| Crystal | Space group | Case | Theory | Remark | Result |
|---|---|---|---|---|---|
| atomic Cl adsorbed on Si-terminated MnP-type RhSi(011) (axes b < a < c) precovered with 7.6 Cl per nm² | - | 1.58 nm² cell | rev-vdW-DF2 | - | nearest-neighbour Cl_ads–Si_surf distance 2.07 Å |
| initially bare tetragonal SrTiO3(001), SrO-ended, after replacing 5.0 O per nm² by S | - | reaction O(surface) + 1/2 S2(g) → S(surface) + 1/2 O2(g), 1.21 nm^2 surface supercell | r2SCAN+rVV10 | not checked against measurements | avg. reaction energy, zero to current coverage 0.92 eV |
| Ti | P63/mmc, hexagonal | alternating A- and B-type close-packed steps on the (0001) surface, non-reconstructed (0 1 -1 11) vicinal with single-height steps separating terraces of width 13.8 Å, per-step average over the alternating pair | RPBE on rescaled PBEsol geometries | such dipoles came out smaller than the few measured ones | step-induced dipole moment μ per edge repeat (μ > 0 lowers the work function) 0.392 D |
| the reactant complex of the gas-phase ligand exchange ZnCl2 + SiH(CH3)3 → ZnHCl + SiCl(CH3)3 | - | singlet | ωB97X-D3(BJ) | - | Si–Cl distance (bond formed in the reaction) 3.86 Å; Mayer bond order of the new Si–Cl bond made by the reaction 0.00 |
| SiH3F adsorbed on Si-terminated HfSi(210) (axes b < c < a) | - | - | detailed balance with unit sticking on r2SCAN+rVV10//rev-vdW-DF2 | the same calculation in rev-vdW-DF2 missed its lab check on binding energies | log₁₀ of the desorption rate coefficient in s⁻¹ at 200 °C 0.9; log₁₀ of the desorption rate coefficient in s⁻¹ at 300 °C 3.6; log₁₀ of the desorption rate coefficient in s⁻¹ at 400 °C 5.5 |
| Ga dangling bond back-bonded to three As atoms near the HfO2/GaAs(110) interface | - | 1.0 Å into the GaAs from interface 2, the lower (110) face of GaAs against HfO2, total charge 0, reaction: Ga• + H2O → Ga-OH + H | r2SCAN meta-GGA | one path at one site in one model; the released atom ends up bonded, not free; the reactants have a lower arrangement; not checked against measurements | initial-state energy relative to the isolated neutral dangling bond and gas-phase H2O -0.06 eV |
| 4H-SiC | - | O_C–S_C complex, 4H polytype, charge 0, on the C site with 4 Si at 1.89 Å and the C site with 4 Si at 1.88 to 1.90 Å, atom: Si with 1 O at 1.67 Å, 2 C at 1.88 to 1.91 Å, 2 Si at 2.32 to 2.62 Å and 1 S at 2.58 Å, 1.7 Å from the defect | r2SCAN ΔSCF | such values missed their lab check; the frozen core may make Si's shifts 10 to 20% too large | ΔE_B(Si 2p) relative to the same site in the perfect lattice -0.35 eV; Si 2p core-level binding energy shift relative to the average over Si sites in the perfect crystal -0.37 eV; Si 2p initial-state CLS vs. the equivalent site in defect-free bulk -0.15 eV; final-state contribution to the Si 2p core-level shift relative to the same site in the perfect crystal -0.20 eV |
| amorphous Ga-Zn mixed oxide with a molar Ga-to-Zn ratio of 5:1 | - | O atom (bonded to 2 Ga; to 3 Ga without the defect; 1.80 Å from the defect) at interstitial H (charge +1; as a hydroxyl; nearest metals Ga at 2.4 Å, Ga at 2.4 Å, Ga at 2.4 Å, Ga at 2.5 Å and Ga at 2.9 Å) | r2SCAN meta-GGA | not checked against measurements; a learned potential made the glass; without the cell's charged background, about 0.2 eV higher per unit of positive charge; with the core hole its sign may differ | initial-state O 1s core-level shift (CLS) from the mean O binding energy in the defect-free film 0.08 eV; change in the atom's initial-state O 1s binding energy on introducing the defect 0.04 eV |
| cubic diamond (C) | - | V_C–V_C complex, total magnetic moment 0 μB for q = +2 and 1 μB for q = +1 | HISS | - | configuration-coordinate difference ΔQ between the q = +2 and q = +1 equilibrium geometries 0.42 amu^½ Å; maximum atomic displacement between charge states +2 and +1 0.04 Å |
| the gas-phase silylation MoBr4 + SiHCl3 → Mo(SiCl3)Br3 + HBr | - | - | ωB97X-D3(BJ) | - | Mo–Br bond distance (reacting bond, first reactant) 2.36 Å; Mayer's bond order for the reacting molybdenum-bromine bond in the first-listed reactant 1.17; Hirshfeld atomic charge on molybdenum in reactant 1 0.49 e; internuclear distance of the reacting H–Si bond in the second reactant 1.47 Å; H-Si Mayer BO (reacting bond, reactant 2) 0.94 |
| amorphous In-Ga-Zn-O (In:Ga:Zn = 4:1:1) | - | O atom (bonded to 4 In; 2.76 Å from the defect) at two interstitial H from a split H2 (charge 0; as one H on metal and a hydroxyl; the metals nearest to either H are In at 1.8 Å, In at 2.6 Å, In at 2.6 Å, In at 2.6 Å and In at 2.7 Å) | HSE06 on r2SCAN geometries | such values missed their lab check; a learned potential made the glass; the sign means little, as η is near 1 | oxygen-17 quadrupolar coupling C_Q -3.80 MHz |
| HfSi2 | Cmcm, orthorhombic | self-supporting film (orientation (010), thickness 3.89 nm), 26-atomic-layer slab, both surfaces Si-terminated, unrelaxed spacing of 2.10 Å to the subsurface Hf layer, T = 300 K, transport along [100] | PBEsol on rescaled r2SCAN geometries | not checked against measurements | ballistic conductance per unit width at E − E_F = -0.2 eV 17.5 G₀/nm; ballistic conductance per unit width at E − E_F = -0.1 eV 17.2 G₀/nm; ballistic conductance per unit width at E − E_F = +0.1 eV 18.3 G₀/nm; ballistic conductance per unit width at E − E_F = +0.2 eV 21.2 G₀/nm |